PET-OMAD-S (machine-learned potential) gives the (010) surface of Ba3Pd2Ga2 in Immm (9.8 Å film) an E_surf of 0.5 J/m^2.
OFR2 predicts that Pb5S2Se3 in Immm (remark: doubtful) has a harmonic mean of the directional hole effective masses of 0.141 mₑ.